DFT results

Formula  Space group  Case  Functional  Remark  Result  experimental value
intermetallic Mg₂AuAg (110)  Fm3̄m  13.9 Å slab  HSE06 hybrid DFT  -  calculated band gap 0.00 eV  -
intermetallic CoNi₂Zn  I4/mmm  -  DFT (PBEsol)  -  lowest optical phonon at the zone centre (negative if imaginary) 199.3 cm⁻¹  -
ordered Ga₀.₅Al₀.₅BN₂  P3m1  Pb dopant on a Ga site (Pb_Ga) (site 2 of 2), 25% Pb doping  DFT-LDA  -  calculated gap between filled and empty levels 0.000 eV  -
cadmium tin oxide (CdSnO₃)  R3c  -  DFT (PBEsol)  -  bulk modulus 164 GPa  CdSnO3 (phase not stated): bulk modulus 185 GPa
cesium europium sulfide (CsEuS₂)  R3̄m  (112̄0) surface, 4.1 Å slab  DFT (PBEsol)  -  mean distance to the nearest neighbour 2.843 Å; distance between the film's outermost nuclei 2.720 Å; shortest distance between two atoms 2.645 Å  -
intermetallic Li₃Ca₃Zn₅Sn  Imm2  -  HSE06 hybrid DFT  doubtful: the cell and its end members may not have kept one structure  energy of mixing from Ca6Zn5Sn and Li6Zn5Sn in the Immm structure 62.51 meV/atom  -
strontium zinc phosphide (Sr₂Zn₂P₃)  P1̄  Pb dopant on a P site (Pb_P) (4-fold site), 1/12 substitution  r2SCAN+rVV10  doubtful: it includes the strain energy of another functional's geometry  substitution energy 2.55 eV  -
ZrTiNb2Mn8  P3m1  -  AM05  -  density of states within about 0.4 eV of the Fermi level 1.453 states/eV per atom  -
ordered Cd₀.₅Hg₀.₅Te  -  two-dimensional crystal  vdW-DF2  -  ionization energy 5.78 eV  -
BeZn2SSe2  Imm2  (100) surface, 5.7 Å film  MACE-MPA-0 (machine-learned potential)  -  surface energy 0.36 J/m2  -
strontium oxide (SrO₂)  -  (100) slab, thickness ≈ 10 Å, S substituted for the outermost O  DFT (PBEsol)  -  ionization energy 5.19 eV  -
ordered MgSn₀.₅Ge₀.₅O₃  C2/m  -  vdW-DF2  -  calculated band gap 1.65 eV  -
tetragonal HfO₂ (100)  -  8.9 Å slab  r2SCAN meta-GGA  -  electron affinity 1.56 eV  HfO2 (phase not stated): electron affinity 2.7 eV
CuAu-type CuInS₂  -  Mo dopant on an In site (Mo_In), 1/8 substitution  HSE06 hybrid DFT  -  calculated widest gap near the Fermi level 0.807 eV; calculated gap between filled and empty levels 0.807 eV; net spin moment of the cell 1 μB; largest spin moment on one atom 0.712 μB  undoped CuInS2 (I-42d): band gap 1.55 eV (bulk)
scandium tungsten fluoride (ScWF₆)  Fm3̄m  neutral W vacancy (V_W), relative to the pure elements, supercell of 32 atoms  PET-MAD-S 1.6 (machine-learned potential)  -  defect formation energy -0.36 eV  -
YFeC  P42/mmc  neutral C vacancy, 24-atom cell  TM  -  density of states within about 0.4 eV of the Fermi level 0.790 states/eV per atom; spin polarisation near the Fermi level -31.93 %; net spin moment of the cell 10.31 μB; largest spin moment on one atom 2.639 μB  -
potassium hafnium oxide (K₄Hf₅O₁₂)  P3̄m1  neutral K vacancy (V_K) (site 2 of 2), supercell of 42 atoms  SOGGA  doubtful: the moment doesn't fit the electron count, so bands are partly filled on this k-mesh  net spin moment of the cell 0.750 μB; largest spin moment on one atom 0.172 μB  -
intermetallic CoPt₄Cu₅ (100)  P1̄  8.5 Å slab  DFT (PBEsol)  -  net moment 0.28 μB/atom  -
intermetallic MnAg₈Cu₂  C2/m  -  r2SCAN meta-GGA  -  volume 16.1 Å³/atom  -
ordered InTe₀.₅Se₀.₅  R3̄m  -  r2SCAN meta-GGA  -  density of states within about 0.4 eV of the Fermi level 0.445 states/eV per atom  -
Mn2Pd3Au6  C2/m  (100) surface, 8.6 Å film  optB86b-vdW  -  density of states within about 0.2 eV of the Fermi level 0.428 states/eV per atom; spin polarisation near the Fermi level -20.67 %; largest spin moment on one atom 4.064 μB  -
palladium copper phosphide (Pd₇CuP₂)  Fmmm  Fe dopant on a Pd site (Fe_Pd) (12-fold site), 1/21 substitution  r2SCAN meta-GGA  -  substitution energy 0.78 eV  -
intermetallic Ti₄Fe₅Ga (110)  P4/mmm  6.2 Å slab  DFT (PBEsol)  -  calculated band gap 0.00 eV  -
mercury zinc selenide (Hg₂ZnSe₃)  P3m1  Cl dopant on a Se site (Cl_Se) (next to 4 Hg), 1/12 substitution  DFT-LDA  doubtful: it includes the strain energy of another functional's geometry  substitution energy -0.09 eV  -